Simulation summary

r2SCAN on PBEsol geometries gives a random distribution of Ru on the Cu sublattice of Al2Cu (space group I4/mcm) (Cu-site fraction 9%, overall site fraction 2.9/100) an estimated relative weight of Cu states in the Fermi-level PDOS of 45 %, an estimated relative weight of Al states in the Fermi-level PDOS of 40 % and an estimated relative weight of Ru states in the Fermi-level PDOS of 15 %.